Compound & Symmetry & Case & Theory & Remark & Result \\
\hline
SiO2 & P42/mnm & cleavage on the (001) plane, rutile-type structure, cut between atomic planes 1.33 Å apart, with Si and O outermost on both sides & PBEsol on rescaled r²SCAN geometries & not checked against measurements & rigid work of separation (both faces together, unrelaxed) 9.15 J/m²; peak traction (in rigid separation, estimated at r2SCAN's peak opening) 74.0 GPa \\
vanadium disilicide (VSi2) & P6_222, #180 & decohesion between adjacent (10-11) planes, C40 structure, corrugated cleavage plane with the two sides interlocking by 0.03 Å, Si-terminated on both sides & DFT-r2SCAN & not checked against measurements; r2SCAN probably overstates the clean faces' magnetism; this cut was chosen for its relaxed work, and a flat one may break fewer bonds & rigid work of separation (both faces together, unrelaxed) 4.95 J/m²; peak traction (in rigid separation) 35.9 GPa; opening at the peak traction 0.6 Å; rigid work of separation per broken bond 0.52 eV \\
vanadium nitride (VN) & Fm-3m, #225 & decohesion between adjacent (110) planes, separated between two adjacent mixed V–N layers, originally 1.45 Å apart & RPBE on rescaled r²SCAN geometries & not checked against measurements; a lower magnetic state may have been missed; may be of another magnetic state; in r2SCAN the structure is unstable, or nearly so, even before it's strained & rigid work of separation (both faces together, unrelaxed) 4.57 J/m² \\
tantalum phosphide (TaP) & I4_1md, #109 & decohesion between adjacent (001) planes, NbAs-type, cleaved between atomic layers 1.90 Å apart to give Ta- and P-terminated surfaces & RPBE on rescaled r²SCAN geometries & not checked against measurements; may be of another magnetic state & rigid work of separation (both faces together, unrelaxed) 4.66 J/m²; peak traction (in rigid separation, estimated at r2SCAN's peak opening) 35.1 GPa \\